First-principles data

Calculations on a surface Co atom (bonded to H and 7 Si; 0.6 Å below the adsorbate-free surface's top heavy atom) beside reacted B2H6 (split into B2H5 (on Co and Si) and H (on Co)) on clean CoSi$_2$(111) with the surface stacking sequence Si/Co/Si (adsorption density 0.91 nm⁻²) with r2SCAN on r2SCAN+rVV10 geometries (remark: other products may be lower) yield a Bader charge of Co (ground state) of -0.96 e and a Bader charge of Co (with the core hole, counting its charge) of -0.71 e.
With r2SCAN on r2SCAN+rVV10 geometries, we obtain for a surface Co atom (bonded to 9 Co, and to As of the adsorbate; level with the adsorbate-free surface's top heavy atom; one of 2 alike) beside reacted AsH3 (split into As (on Co) and 3 × H (on Co)) on bare Co(0001) (coverage 1.19 per nm²) (remark: other products may be lower) a Bader charge of Co (ground state) of -0.04 e, a Bader charge of Co (with the core hole, counting its charge) of -0.14 e, a local spin moment of Co (ground state) of 1.67 μB and a local spin moment of Co (with the core hole) of 0.35 μB.